First-principles data

GFN1-xTB (tight binding) run on ordered Si₀.₅Ge₀.₅ [No. 51], under 3 GPa pressure finished: lowest zone-center optical phonon frequency (negative if imaginary) = 66.04 1/cm
PBEsol run on LaBiAl2O6 [P4/mmm] finished: electron band mass = 0.40 m₀
PET-OMat-S (machine-learned potential) run on Fe4B3 [C2/c] finished: bulk modulus B0 = 233 GPa
PBEsol run on TiSi [No. 65], uniaxial [001] strain of -2.4% finished: lowest zone-center optical phonon frequency (negative if imaginary) = 150.0 1/cm